DFT results

polar orthorhombic Hf0.5Zr0.5O2 with Ti substituting for 6.25% of the cations, (001) film at -2% biaxial strain, one quasi-random Hf15Zr15Ti2O64 cell, single domain, axis 1 the long one and 3 along the polarization as counted from fluorite by DFT (LDA) (remark: not checked against measurements) -> substrate-clamped piezoelectric constant d33,f in the out-of-plane direction -2.36 pm/V
polar orthorhombic ZrO2 with Ti substituting for 18.8% of the cations, stress-free, one quasi-random Zr26Ti6O64 cell, single domain, axis 1 the long one and 3 along the polarization as counted from fluorite by DFT-PBEsol (remark: not checked against measurements; functionals disagree widely) -> substrate-clamped piezoelectric response d33,f along c -9.25 pm/V
wurtzite-type GaN with calcium substituted on 8.33% and zirconium on 8.33% of the cation sites, (0001) film at +2% biaxial strain, one quasi-random Ga40Ca4Zr4N48 cell, single domain by DFT (LDA) (remark: the same calculation in r2SCAN+rVV10 missed its lab check) -> substrate-clamped piezoelectric constant d33,f in the out-of-plane direction 6.11 pm/V
ZrO2 (polar orthorhombic Pca2₁) doped with Ba on 3.12% of the cation sublattice and charge-balanced by vacancies on 1.56% of O sites, (001) film at +2% biaxial strain, one quasi-random Zr31BaO63 cell, single domain, axis 1 the long one and 3 along the polarization as counted from fluorite by DFT-PBEsol (remark: not checked against measurements) -> substrate-clamped piezoelectric constant d33,f in the out-of-plane direction -6.76 pm/V
wurtzite Al0.67Sc0.33N with B on 8.33% of the cation sites, (0001) film at 0% biaxial strain, one quasi-random Al28Sc16B4N48 cell, single domain by DFT-PBEsol (remark: the same calculation in r2SCAN+rVV10 missed its lab check) -> substrate-clamped piezoelectric constant d33,f in the out-of-plane direction 13.70 pm/V
polar orthorhombic (Pca21) ZrO2 with Mg on 3.12% of the cation sites and compensating vacancies on 1.56% of the O sites, (111) film at -1% biaxial strain, one quasi-random Zr31MgO63 cell, single domain, axis 1 the long one and 3 along the polarization as counted from fluorite by DFT (LDA) (remark: not checked against measurements) -> substrate-clamped piezoelectric constant d33,f in the out-of-plane direction -2.31 pm/V
wurtzite-type GaN with calcium substituted on 8.33% and hafnium on 8.33% of the cation sites, (0001) film at 0% biaxial strain, one quasi-random Ga40Ca4Hf4N48 cell, single domain by DFT (LDA) (remark: the same calculation in r2SCAN+rVV10 missed its lab check) -> substrate-clamped piezoelectric constant d33,f in the out-of-plane direction 3.90 pm/V
wurtzite AlN with Zr on 6.25% of the cation sites and compensating vacancies on 2.08% of the cation sites, (0001) film at 0% biaxial strain, one quasi-random Al44Zr3N48 cell, single domain by DFT (LDA) (remark: the same calculation in r2SCAN+rVV10 missed its lab check) -> substrate-clamped piezoelectric constant d33,f in the out-of-plane direction 7.37 pm/V
polar orthorhombic Hf0.5Zr0.5O2 with Sn substituting for 6.25% of the cations, (001) film at +2% biaxial strain, one quasi-random Hf15Zr15Sn2O64 cell, single domain, axis 1 the long one and 3 along the polarization as counted from fluorite by r2SCAN+rVV10 (remark: not checked against measurements) -> substrate-clamped piezoelectric constant d33,f in the out-of-plane direction -6.94 pm/V
yttrium-doped wurtzite AlN (8.33% of cation sites), (0001) film at +1% biaxial strain, one quasi-random Al44Y4N48 cell, single domain by r2SCAN+rVV10 (remark: this method missed its lab check) -> substrate-clamped piezoelectric constant d33,f in the out-of-plane direction 6.21 pm/V
Hf0.5Zr0.5O2 (polar orthorhombic Pca2₁) doped with La on 6.25% of the cation sublattice and charge-balanced by vacancies on 1.56% of O sites, (001) film at -3% biaxial strain, one quasi-random Hf15Zr15La2O63 cell, single domain, axis 1 the long one and 3 along the polarization as counted from fluorite by r2SCAN+rVV10 (remark: not checked against measurements; functionals disagree widely) -> substrate-clamped piezoelectric constant d33,f in the out-of-plane direction -1.26 pm/V
Hf0.5Zr0.5O2 (polar orthorhombic Pca2₁) doped with Ba on 3.12% of the cation sublattice and charge-balanced by vacancies on 1.56% of O sites, (001) film at 0% biaxial strain, one quasi-random Zr16Hf15BaO63 cell, single domain, axis 1 the long one and 3 along the polarization as counted from fluorite by r2SCAN+rVV10 (remark: not checked against measurements) -> substrate-clamped piezoelectric constant d33,f in the out-of-plane direction -4.17 pm/V